Computed values

| Formula | Case | Functional | Remark | Result |
|---|---|---|---|---|
| 5-atom Sb cluster on CH3-terminated Si(111), with one CH3 per top-layer Si atom | most stable cluster geometry obtained, surface reaction not included | rev-vdW-DF2 | the same calculation in r2SCAN+rVV10 missed its lab check | E_b/n relative to isolated adatoms (positive = attractive) 2.21 eV; detachment energy of one atom to an isolated adatom 1.59 eV; average energy per atom needed to remove all atoms of the cluster from the surface to vacuum as free atoms 2.36 eV; reaction energy for dissociation into adsorbed fragments of 3 and 2 atoms 2.22 eV |
| Cu_6 on α-cristobalite SiO2(101) with 4.9 Cl/nm² | most stable cluster geometry obtained, surface reaction not included | rev-vdW-DF2 | the same calculation in r2SCAN+rVV10 missed its lab check | E_b/n relative to isolated adatoms (positive = attractive) 1.80 eV; formation energy per atom relative to the bulk metal 1.62 eV; average energy per atom needed to remove all atoms of the cluster from the surface to vacuum as free atoms 1.98 eV; reaction energy for dissociation into adsorbed fragments of 3 and 3 atoms 2.94 eV |
| clean Ti-terminated TiN(111) surface with an adsorbed Mg_3 cluster | most stable cluster geometry obtained, surface reaction not included | r²SCAN+rVV10 | this method missed its lab check; the slab's magnetism may be an artefact; a cluster changed between flat and heaped in this method; the heaped form may be barely stable, or a saddle | E_b/n relative to isolated adatoms (positive = attractive) 0.06 eV; formation energy per atom relative to the bulk metal -0.43 eV; average energy per atom needed to remove all atoms of the cluster from the surface to vacuum as free atoms 2.25 eV |
| a 6-atom Re cluster on monolayer WSe2 | lowest form found, unreacted with the surface | PBEsol | the same calculation in r2SCAN+rVV10 missed its lab check; rests on an intact structure that is metastable against reacting with the surface | E_b/n relative to isolated adatoms (positive = attractive) 3.91 eV; detachment energy of one atom to an isolated adatom 5.71 eV; reaction energy for dissociation into adsorbed fragments of 4 and 2 atoms 6.92 eV; reaction energy for dissociation into adsorbed fragments of 3 and 3 atoms 7.48 eV |
| 5-atom Pt cluster on the bare TaC(100) surface | most stable cluster geometry obtained, surface reaction not included | RPBE | the same calculation in r2SCAN+rVV10 missed its lab check; a larger cell may hold a lower, longer shape | E_b/n relative to isolated adatoms (positive = attractive) 0.45 eV; detachment energy of one atom to an isolated adatom 0.58 eV; formation energy per atom relative to the bulk metal 0.23 eV; average energy per atom needed to remove all atoms of the cluster from the surface to vacuum as free atoms 4.60 eV; reaction energy for dissociation into adsorbed fragments of 3 and 2 atoms 0.73 eV |
| 2-atom Al cluster on clean Ge(100), p(2×2) asymmetric-dimer reconstruction | most stable cluster geometry obtained, surface reaction not included | r²SCAN+rVV10 | this method missed its lab check; may include a change of the surface itself | E_b/n relative to isolated adatoms (positive = attractive) 0.63 eV; detachment energy of one atom to an isolated adatom 1.27 eV; formation energy per atom relative to the bulk metal 0.10 eV; average energy per atom needed to remove all atoms of the cluster from the surface to vacuum as free atoms 3.64 eV |
| adsorbed Sb cluster of size n = 5 on an isolated MoS2 monolayer with a 1/16 fraction of S vacancies in its top S plane | most stable cluster geometry obtained, surface reaction not included | r²SCAN+rVV10 | this method missed its lab check; each separated part has a vacancy of its own | E_b/n relative to isolated adatoms (positive = attractive) -0.60 eV; detachment energy of one atom to an isolated adatom -0.48 eV; reaction energy for dissociation into adsorbed fragments of 3 and 2 atoms 1.11 eV |
| 2-atom Co cluster on the bare GaN(10-10) surface | most stable cluster geometry obtained, surface reaction not included | PBEsol | the same calculation in r2SCAN+rVV10 missed its lab check | E_b/n relative to isolated adatoms (positive = attractive) 1.04 eV; detachment energy of one atom to an isolated adatom 2.08 eV; formation energy per atom relative to the bulk metal 1.95 eV; average energy per atom needed to remove all atoms of the cluster from the surface to vacuum as free atoms 3.87 eV |
| Ni_2 cluster on the clean α-Al2O3(0001) surface | most stable cluster geometry obtained, surface reaction not included | rev-vdW-DF2 | the same calculation in r2SCAN+rVV10 missed its lab check; the flat form isn't level | E_b/n relative to isolated adatoms (positive = attractive) 0.98 eV; detachment energy of one atom to an isolated adatom 1.97 eV; formation energy per atom relative to the bulk metal 2.12 eV |
| Bi6 cluster on Ru(0001) | most stable cluster geometry obtained, surface reaction not included | PBEsol | the same calculation in r2SCAN+rVV10 missed its lab check; a larger cell may hold a lower, longer shape | E_b/n relative to isolated adatoms (positive = attractive) 0.00 eV; detachment energy of one atom to an isolated adatom -0.23 eV; average energy per atom needed to remove all atoms of the cluster from the surface to vacuum as free atoms 4.57 eV; reaction energy for dissociation into adsorbed fragments of 4 and 2 atoms -0.39 eV; reaction energy for dissociation into adsorbed fragments of 3 and 3 atoms -0.48 eV |
| 5-atom Mo cluster on bare distorted cubic TaN(100) | most stable cluster geometry obtained, surface reaction not included | RPBE | the same calculation in r2SCAN+rVV10 missed its lab check; rests on an intact structure that is metastable against reacting with the surface; a soft, vacancy-free slab, unlike the real crystal | E_b/n relative to isolated adatoms (positive = attractive) 1.44 eV; detachment energy of one atom to an isolated adatom 1.76 eV; formation energy per atom relative to the bulk metal 1.60 eV; average energy per atom needed to remove all atoms of the cluster from the surface to vacuum as free atoms 4.05 eV; reaction energy for dissociation into adsorbed fragments of 3 and 2 atoms 2.72 eV |
| Co_3 supported on bare W2N(001) with the tetragonal β-Mo2N structure | most stable isomer identified, with any surface reaction | r²SCAN+rVV10 | this method missed its lab check; it reacts with the surface, and a lower structure may well be missing; the slab's magnetism may be an artefact; its magnetic state differs between methods; the surface is metastable, as it has a lower form | E_b/n relative to isolated adatoms (positive = attractive) 0.09 eV; average energy per atom needed to remove all atoms of the cluster from the surface to vacuum as free atoms 5.14 eV |
| clean W-terminated WC(0001) surface with an adsorbed Co_2 cluster | most stable cluster geometry obtained, surface reaction not included | RPBE | the same calculation in r2SCAN+rVV10 missed its lab check | E_b/n relative to isolated adatoms (positive = attractive) -0.03 eV; detachment energy of one atom to an isolated adatom -0.07 eV; formation energy per atom relative to the bulk metal 0.42 eV; average energy per atom needed to remove all atoms of the cluster from the surface to vacuum as free atoms 3.93 eV |
| a 2-atom Ru cluster on monolayer 1T-HfS2 | lowest form found, unreacted with the surface | PBEsol | the same calculation in r2SCAN+rVV10 missed its lab check; a much lower form may have been missed; rests on an intact structure that is metastable against reacting with the surface | E_b/n relative to isolated adatoms (positive = attractive) -0.11 eV; detachment energy of one atom to an isolated adatom -0.23 eV; formation energy per atom relative to the bulk metal 2.18 eV; average energy per atom needed to remove all atoms of the cluster from the surface to vacuum as free atoms 5.58 eV |
| ruthenium cluster (n = 6) on a graphene support | most stable cluster geometry obtained, surface reaction not included | r²SCAN+rVV10 | this method missed its lab check | E_b/n relative to isolated adatoms (positive = attractive) 2.23 eV; detachment energy of one atom to an isolated adatom 3.37 eV; formation energy per atom relative to the bulk metal 3.04 eV; average energy per atom needed to remove all atoms of the cluster from the surface to vacuum as free atoms 3.63 eV; reaction energy for dissociation into adsorbed fragments of 4 and 2 atoms 4.80 eV; reaction energy for dissociation into adsorbed fragments of 3 and 3 atoms 5.44 eV |
| Cu_6 on clean monoclinic HfO2(-111) | most stable cluster geometry obtained, surface reaction not included | HSE06+D3(BJ)//r²SCAN+rVV10 | the same calculation in r2SCAN+rVV10 missed its lab check | E_b/n relative to isolated adatoms (positive = attractive) 1.16 eV; average energy per atom needed to remove all atoms of the cluster from the surface to vacuum as free atoms 2.45 eV; reaction energy for dissociation into adsorbed fragments of 4 and 2 atoms 1.42 eV |
| a 6-atom In cluster on Al(111) | lowest form found, unreacted with the surface | r²SCAN+rVV10 | this method missed its lab check; a larger cell may hold a lower, longer shape | E_b/n relative to isolated adatoms (positive = attractive) 0.27 eV; detachment energy of one atom to an isolated adatom 0.44 eV; average energy per atom needed to remove all atoms of the cluster from the surface to vacuum as free atoms 2.68 eV; reaction energy for dissociation into adsorbed fragments of 4 and 2 atoms 0.52 eV; reaction energy for dissociation into adsorbed fragments of 3 and 3 atoms 0.57 eV |
| Ta6 cluster on Ir(111) | most stable cluster geometry obtained, surface reaction not included | RPBE | the same calculation in r2SCAN+rVV10 missed its lab check; a larger cell may hold a lower, longer shape | E_b/n relative to isolated adatoms (positive = attractive) -0.27 eV; detachment energy of one atom to an isolated adatom -0.10 eV; formation energy per atom relative to the bulk metal 0.30 eV; average energy per atom needed to remove all atoms of the cluster from the surface to vacuum as free atoms 7.17 eV; reaction energy for dissociation into adsorbed fragments of 3 and 3 atoms 0.55 eV |
| 4-atom iridium nucleus on the surface of monolayer MoTe2 | most stable cluster geometry obtained, surface reaction not included | PBEsol | the same calculation in r2SCAN+rVV10 missed its lab check; rests on an intact structure that is metastable against reacting with the surface | E_b/n relative to isolated adatoms (positive = attractive) 1.18 eV; detachment energy of one atom to an isolated adatom 2.29 eV; formation energy per atom relative to the bulk metal 2.93 eV; average energy per atom needed to remove all atoms of the cluster from the surface to vacuum as free atoms 5.44 eV; reaction energy for dissociation into adsorbed fragments of 2 and 2 atoms 3.74 eV |
| cluster of 5 Cu atoms on W(110) precovered with 0.5 ML of O at threefold sites in a (2×1) pattern | most stable cluster geometry obtained, surface reaction not included | RPBE | the same calculation in r2SCAN+rVV10 missed its lab check; a larger cell may hold a lower, longer shape; rests on an intact structure that is metastable against reacting with the surface | E_b/n relative to isolated adatoms (positive = attractive) 0.06 eV; formation energy per atom relative to the bulk metal 0.66 eV; average energy per atom needed to remove all atoms of the cluster from the surface to vacuum as free atoms 2.38 eV; reaction energy for dissociation into adsorbed fragments of 3 and 2 atoms -0.51 eV |
| 4-atom Ru cluster on the bare IrO2(110) surface | most stable cluster geometry obtained, surface reaction not included | PBEsol | the same calculation in r2SCAN+rVV10 missed its lab check; may include a change of the surface itself; the thin slab distorts | E_b/n relative to isolated adatoms (positive = attractive) 1.42 eV; detachment energy of one atom to an isolated adatom 2.65 eV |
| Sn4 cluster on Mo(110) | most stable cluster geometry obtained, surface reaction not included | RPBE | the same calculation in r2SCAN+rVV10 missed its lab check | E_b/n relative to isolated adatoms (positive = attractive) 0.09 eV; detachment energy of one atom to an isolated adatom 0.11 eV; average energy per atom needed to remove all atoms of the cluster from the surface to vacuum as free atoms 3.96 eV; reaction energy for dissociation into adsorbed fragments of 2 and 2 atoms 0.07 eV |
| a 5-atom Ag cluster on 4H-SiC(0001), with one H on each top Si atom | lowest form found, unreacted with the surface | PBEsol | the same calculation in r2SCAN+rVV10 missed its lab check; a cluster changed between flat and heaped in this method; the flat form isn't level | E_b/n relative to isolated adatoms (positive = attractive) 1.20 eV; detachment energy of one atom to an isolated adatom 1.41 eV; formation energy per atom relative to the bulk metal 1.49 eV; average energy per atom needed to remove all atoms of the cluster from the surface to vacuum as free atoms 1.60 eV; reaction energy for dissociation into adsorbed fragments of 3 and 2 atoms 1.40 eV |
| a 3-atom Ir cluster on bare α-MoO3(010) | lowest form found, unreacted with the surface | PBEsol | the same calculation in r2SCAN+rVV10 missed its lab check | E_b/n relative to isolated adatoms (positive = attractive) 0.51 eV; formation energy per atom relative to the bulk metal 2.78 eV; average energy per atom needed to remove all atoms of the cluster from the surface to vacuum as free atoms 5.60 eV |
| Bi2 cluster on Cu(100) | most stable cluster geometry obtained, surface reaction not included | r²SCAN+rVV10 | this method missed its lab check | E_b/n relative to isolated adatoms (positive = attractive) 0.09 eV; detachment energy of one atom to an isolated adatom 0.19 eV; average energy per atom needed to remove all atoms of the cluster from the surface to vacuum as free atoms 3.48 eV |
| cluster of 3 Mo atoms on the clean β-Mo2N(001) surface | most stable cluster geometry obtained, surface reaction not included | RPBE | the same calculation in r2SCAN+rVV10 missed its lab check; rests on an intact structure that is metastable against reacting with the surface | E_b/n relative to isolated adatoms (positive = attractive) 0.68 eV; detachment energy of one atom to an isolated adatom 1.14 eV; formation energy per atom relative to the bulk metal 1.69 eV; average energy per atom needed to remove all atoms of the cluster from the surface to vacuum as free atoms 3.96 eV |